Calculated properties

ordered Ba0.25Sr0.5Ca0.25S [No. 65] | DFT-PBEsol | m_h* (harmonic average over directions) 0.508 m_e | G_VRH 32.71 GPa | Young's modulus E in the Hill approximation 81.36 GPa | highest zone-center phonon frequency of the computed cell 245.0 cm⁻¹ | formation energy referenced to the Cmmm phases of BaSr3S4 and BaCa3S4 -5.211 meV/atom | ν_VRH 0.244
scandium rhodium copper boride (ScRh2CuB) [No. 123] | DFT-PBEsol (remark: without LO-TO splitting) | ω_max(Γ) 628 cm⁻¹
FeNi4Ge3 [P4/mmm] | PBEsol+DMFT | largest lasting magnetic moment of any d shell in the paramagnetic regime 2.324 μB | maximum short-time (τ = 0) d-shell moment 2.587 μB
Zr2RhNiCu2Al2 [No. 115] | DFT-r2SCAN | average volume per atom 15 Å³/atom
Pt4P3N5 [No. 146] | DFT-PBEsol | G_VRH 129.4 GPa | Young's modulus E in the Hill approximation 326.4 GPa | highest zone-center phonon frequency of the computed cell 849.3 cm⁻¹ | formation energy referenced to the Pa-3 phases of PtN2 and PtP2 26.43 meV/atom | ν_VRH 0.261 | longitudinal sound velocity v_l (polycrystalline) 5.944 km/s
CdHg3Te2Se2 [C2] | DFT (LDA) | highest zone-center phonon frequency of the computed cell 188.6 cm⁻¹
Ru-Cu-Al compound RuCuAl2 [No. 65] | r2SCAN+rVV10 | near-Fermi-level density of states (DOS, window half-width ≈ 0.2 eV) 0.354 states/eV per atom
CaAgZnSi2 [I-4m2], +3% biaxial strain in the (001) plane, other dimensions held | PET-OMat-S (machine-learned potential) | lowest optical-branch frequency at the BZ center (negative for an imaginary mode) 69.96 cm⁻¹
RhIn2 [P4/mmm], on the lattice of CoIn2 | WC | near-Fermi-level density of states (DOS, window half-width ≈ 0.2 eV) 0.438 states/eV per atom | average v_F 8.050 10⁵ m/s
Hg2CdSeTe2 [No. 44], at 3 GPa | r2SCANh+SOC | computed energy gap 0.3 eV
B2AsN [No. 115], +0.5% biaxial strain in the (001) plane | GFN1-xTB (tight binding) (remark: without LO-TO splitting) | ω_max(Γ) 850 cm⁻¹
ordered Mg0.5Zn0.5Se0.5Te0.5 [No. 160], +0.8% biaxial strain in the (0001) plane | DSH | computed E_g^dir 2.861 eV